Calculated properties

According to DFT-HSE06, CaZnGe in Pnma has a calculated energy band gap of 0.00 eV.
At the DFT-r2SCAN level, Sc₃AsP₂ in Pnma shows a calculated energy band gap of 0.00 eV.
At the DFT-HSE06 level, Ba₂NiPdO₅ in Cmc2₁ shows a calculated energy band gap of 0.00 eV.
At the DFT-HSE06 level, Sr₃Rh₂Pd₂Sb₄ in P3̄m1 shows a calculated energy band gap of 0.00 eV.